First-principles data

W₅Ta (P4/mmm), under biaxial strain of +1% in the (001) plane
functional: r²SCAN
lattice strain perpendicular to the (001) planes: -0.844 %

Y₂IrPd₃ (R-3m), under 12 GPa pressure
functional: HSE
volume: 17.1 Å³/atom

SrCaMgAl₇ (P-4m2), under 8 GPa pressure
functional: MVS
near-Fermi-level density of states (DOS, window half-width ≈ 0.4 eV): 0.189 states/eV per atom

columbium carbide (Fm-3m), cell parameters taken from HfC
functional: LDA
calculated bandgap energy: 0.00 eV
observed: unstrained NbC (NaCl type, Fm-3m): band gap = 0 eV (a metal, no gap)